Calculated properties

## CaSi2B2O8 (P-1), 300 K
r2SCAN meta-GGA results
κ_ph: 4.1 W/(m·K)
lattice thermal conductivity without isotope scattering: 4.2 W/(m·K)
lattice thermal conductivity of a polycrystal with 100 nm grains: 3.5 W/(m·K)
lattice heat diffusivity: 1.5 mm²/s
volumetric heat capacity at constant volume: 2.81 MJ/(m³ K)
heat-capacity-weighted anharmonic linewidth-to-frequency ratio in percent: 2.8

## Cu4CoGe2S7 (C2), 300 K
r2SCAN meta-GGA results
κ_ph: 7.9 W/(m·K)
lattice thermal conductivity without isotope scattering: 7.9 W/(m·K)
lattice thermal conductivity of a polycrystal with 100 nm grains: 3.1 W/(m·K)
lattice heat diffusivity: 3.9 mm²/s
volumetric heat capacity at constant volume: 2.05 MJ/(m³ K)
heat-capacity-weighted anharmonic linewidth-to-frequency ratio in percent: 2.7

## BaSr2Ge3O9 (P-1), 300 K
r2SCAN meta-GGA results
a-axis phonon thermal conductivity κ_ph: 1.6 W/(m·K)
lattice thermal conductivity κ_l in the b direction: 1.5 W/(m·K)
lattice thermal conductivity κ_l in the c direction: 1.6 W/(m·K)

## Hg2SnSiP4 (I-4), 300 K
r2SCAN meta-GGA results
a-axis phonon thermal conductivity κ_ph: 2.2 W/(m·K)
lattice thermal conductivity κ_l in the b direction: 2.2 W/(m·K)
lattice thermal conductivity κ_l in the c direction: 1.7 W/(m·K)